Simulation summary

crystal & space group & case & functional & remark & specific surface energy [J/m^2] \\
\hline
Cu$_3$Si$_2$ & R$\bar{3}$m, rhombohedral & (10$\bar{1}$1) surface, 6.9 Å slab & PBEsol & - & 1.4 \\
MnRh$_3$Pt & P2$_1$/m, monoclinic & (010) surface, 7.6 Å slab & BEEF-vdW & not the ground state; doubtful: it includes the strain energy of another functional's geometry & 2.1 \\
Sr3Co2O4Cl2 & I4/mmm & (101) surface, 7.6 Å film & LDA & doubtful: it includes the strain energy of another functional's geometry & 1.2 \\
ZrTa$_2$ & P6$_3$/mmc, hexagonal & (10$\bar{1}$0) surface, 9.6 Å slab & PET-MAD-S 1.6 (machine-learned potential) & - & 2.3 \\
TaSn$_2$ & P6$_2$22, hexagonal & (0001) surface, 12.3 Å slab & r²SCAN & - & 1.3 \\
ScAuAg & I4mm & (110) surface, 12.4 Å film & HSE06 & doubtful: it includes the strain energy of another functional's geometry & 1.2 \\
Sr$_2$NiO$_3$Cl & P4/nmm, tetragonal & (100) surface, 9.5 Å slab & PBEsol & - & 0.9 \\
Sc$_3$Te$_4$ & C2/m, monoclinic & (110) surface, 11.6 Å slab & HSE12 & doubtful: it includes the strain energy of another functional's geometry & 0.6 \\